DFT results

Task: estimate the GGA-PBEsol result for triclinic RbNbI5Cl in P1, #1.
Answer: E_f -1.00 eV atom⁻¹

Q: What does LDA give for trigonal BaSrMgH6 in P3m1, #156?
A: The E_f is -0.59 eV atom⁻¹.